crystal, space group, case, functional, result
Yb-Au compound YbAu4, C2/m, "Li-for-Au substitution (Li_Au), 1 in 24", HSE06, "near-Fermi-level density of states (DOS, window half-width ≈ 0.4 eV) 0.360 states/eV per atom"
titanium nitride Ti6N5, C2/m, "neutral N self-interstitial (N_i), 33-atom cell", HSE06, "near-Fermi-level density of states (DOS, window half-width ≈ 0.4 eV) 0.335 states/eV per atom"
nickel hafnium phosphide NiHfP2, P4/nmm, "Al-for-Ni substitution (Al_Ni), 1 in 8", PBEsol, "near-Fermi-level density of states (DOS, window half-width ≈ 0.4 eV) 0.323 states/eV per atom"
iron gallium silicide Fe6GaSi, P4/mmm, "Os-for-Fe substitution (Os_Fe) (site 2 of 3), 16.7% Os", HLE17, "near-Fermi-level density of states (DOS, window half-width ≈ 0.4 eV) 0.754 states/eV per atom; DOS spin polarization near E_F -60.39 %; total spin moment per cell 13.24 μB; maximum local spin moment 2.612 μB"